Within transition-state theory on optB88-vdW//r2SCAN+rVV10 (no better than guessing on published processes), the initial uptake of RuO4 with no inhibitor on bare TiN(100) versus amorphous Si3N4 with 4.3 NH2 and 4.3 NH per nm² (precursor at 10 Pa) (remark: r2SCAN+rVV10 missed its lab check on sticking probabilities; first steps on ideal surfaces, not a film's selectivity; one patch of a glass that a learned potential made; the slab has a lower form; this approach missed its lab check on selectivity; uptake on TiN(100) may be too high) is found to have a log10(rate on TiN(100) / rate on Si3N4) at 150 °C of 7.9 and a log10(rate on TiN(100) / rate on Si3N4) at 250 °C of 7.3.